{"formula": "MgGa2O4", "sg": "P4122", "xc": "r2SCAN", "magnetic moment per atom [μB per atom]": 0.00}
{"formula": "Cd4Se3S", "sg": "P63mc", "xc": "r2SCAN", "bulk modulus B [GPa]": 53}
{"formula": "AgBi(CO3)2", "sg": "#160", "xc": "rev-vdW-DF2", "formation energy from the elements [eV/atom]": -1.19}
{"formula": "Cu3Sc2GaO6", "sg": "#193", "xc": "r2SCAN+U", "bulk modulus B [GPa]": 153}
{"formula": "CsTlBa2V2O8", "sg": "#4", "xc": "r2SCAN", "D_calc [g cm⁻³]": 5.55, "energy relative to the most stable decomposition products [meV atom⁻¹]": 1, "cohesive energy Ec [eV/atom]": 5.50}
{"formula": "C4H11NBr2", "sg": "#62", "xc": "r2SCAN+rVV10", "magnetic moment per atom [μB per atom]": 0.00}
{"formula": "Ca2Al3Zr14N19", "sg": "#156", "xc": "r2SCAN", "daylight transmittance at a film thickness of 10 nm [%]": 43, "quasi-static Q_LSPR (−ε1/ε2) at 800 nm": 0.00, "reflectivity R(λ = 800 nm) [%]": 57, "800 nm reflectivity contrast between light polarizations [points]": 15}
{"formula": "CrAlB", "sg": "Cmcm", "xc": "r2SCAN", "magnetic moment per atom [μB per atom]": 0.00}
{"formula": "ZnZr2WO8", "sg": "P-1", "xc": "r2SCAN", "formation energy from the elements [eV/atom]": -2.84}
{"formula": "GeTe", "sg": "Pnma", "xc": "HSE06", "computed smallest direct band-gap energy Eg,dir [eV]": 0.84}
{"formula": "NaBe2AlO4", "sg": "#166", "xc": "r2SCAN", "D_calc [g cm⁻³]": 3.36, "energy relative to the most stable decomposition products [meV atom⁻¹]": 66, "cohesive energy Ec [eV/atom]": 5.78}
{"formula": "Al2SbAs", "sg": "#115", "xc": "HSE06 with spin-orbit coupling", "offset of the lowest direct bandgap above the fundamental bandgap (HSE06 hybrid functional with spin–orbit interaction) [eV]": 0.00, "HSE06 band gap reduction due to spin-orbit coupling [eV]": 0.19}